bare W(100) surface, one impact of a neutral 15 eV He atom, incident along the normal, on a line that passes 0.42 Å from W at the top and 1.76 Å from W 1.5 Å below the top, slab at 0 K, at the moment of the greatest force on the projectile by r2SCAN+rVV10 on r2SCAN geometries (remark: not checked against measurements; one trajectory, not a mean) → potential energy V (zero for the slab at rest with the projectile far away) 13.12 eV
Si(100)-(2×1), with one F on each dimer atom, one impact of a neutral 25 eV Ar atom, incident along the normal, aimed at a point 0.1 Å from the middle of the widest gap between the top atoms, on a line that passes 1.89 Å from Si 1.2 Å below the top and 0.15 Å from Si 2.5 Å below the top, slab at 0 K, at the moment of the greatest force on the projectile by DFT (r2SCAN) (remark: not checked against measurements; one trajectory, not a mean) → potential energy V (zero for the slab at rest with the projectile far away) 13.94 eV
amorphous SiO2 surface with a free OH density of 1.4 nm⁻², one impact of a neutral 50 eV Ar atom, incident at 75° from the normal, on a line that passes 1.57 Å from O 0.6 Å below the top and 1.87 Å from O 0.4 Å below the top, slab at 0 K, at the moment of the greatest force on the projectile by r2SCAN+rVV10 on r2SCAN geometries (remark: not checked against measurements; one trajectory, not a mean; a learned potential made the glass) → potential energy V (zero for the slab at rest with the projectile far away) 5.23 eV
bare Pt(111) surface, one impact of a neutral 6.8 eV Xe atom, incident at 45° from the normal, on a line that passes 1.30 Å from Pt at the top and 0.93 Å from Pt at the top, slab at 0 K, at the moment of the greatest force on the projectile by RPBE on r2SCAN geometries (remark: not checked against measurements; one trajectory, not a mean) → potential energy V (zero for the slab at rest with the projectile far away) 3.72 eV
HfO2(-111) (monoclinic, clean surface), one impact of a neutral 5 eV F atom, incident along the normal, on a line that passes 0.80 Å from O 1.2 Å below the top and 1.59 Å from Hf 1.2 Å below the top, slab at 0 K, at the moment of the greatest force on the projectile by PBEsol on r2SCAN geometries (remark: not checked against measurements; one trajectory, not a mean) → potential energy V (zero for the slab at rest with the projectile far away) 1.45 eV
(0001) surface of graphite, one impact of a neutral 42 eV Ar atom, incident along the normal, aimed at a point 0.1 Å from the middle of the widest gap between the top atoms, on a line that passes 1.32 Å from C at the top and 1.36 Å from C at the top, slab at 0 K, at the moment of the greatest force on the projectile by RPBE on r2SCAN geometries (remark: not checked against measurements; one trajectory, not a mean) → potential energy V (zero for the slab at rest with the projectile far away) 21.27 eV
Si0.5Ge0.5(100)-2×1 passivated with one chlorine atom per dimer atom, one impact of a neutral 25 eV Ar atom, incident along the normal, on a line that passes 0.53 Å from Cl 2.0 Å above the top and 1.22 Å from Ge at the top, slab at 0 K, at the moment of the greatest force on the projectile by r2SCAN+rVV10 on r2SCAN geometries (remark: not checked against measurements; one trajectory, not a mean) → potential energy V (zero for the slab at rest with the projectile far away) 12.51 eV
initially bare Cu(111), after adding 9.1 Cl per nm², one impact of a neutral 25 eV Ar atom, incident along the normal, on a line that passes 0.30 Å from Cu 0.5 Å below the top and 1.30 Å from Cu 2.5 Å below the top, slab at 0 K, at the moment of the greatest force on the projectile by RPBE on r2SCAN geometries (remark: not checked against measurements; one trajectory, not a mean) → potential energy V (zero for the slab at rest with the projectile far away) 17.40 eV
single layer of MoS2, one impact of a neutral 25 eV H atom, incident along the normal, on a line that passes 1.44 Å from S at the top and 1.89 Å from S at the top, slab at 0 K, at the moment of the greatest force on the projectile by PBEsol on r2SCAN geometries (remark: not checked against measurements; one trajectory, not a mean) → potential energy V (zero for the slab at rest with the projectile far away) 0.33 eV
bare Ru(0001), one impact of a neutral 25 eV Ar atom, incident along the normal, aimed at a point 0.1 Å from the middle of the widest gap between the top atoms, on a line that passes 1.46 Å from Ru at the top and 1.58 Å from Ru at the top, slab at 0 K, at the moment of the greatest force on the projectile by DFT (r2SCAN) (remark: not checked against measurements; one trajectory, not a mean) → potential energy V (zero for the slab at rest with the projectile far away) 14.82 eV
bare Mo(110), one impact of a neutral 5 eV Cl atom, incident along the normal, aimed at a point 0.1 Å from the highest Mo atom, on a line that passes 0.10 Å from Mo at the top and 1.47 Å from Mo 2.1 Å below the top, slab at 0 K, at the moment of the greatest force on the projectile by PBEsol on r2SCAN geometries (remark: not checked against measurements; one trajectory, not a mean) → potential energy V (zero for the slab at rest with the projectile far away) 2.85 eV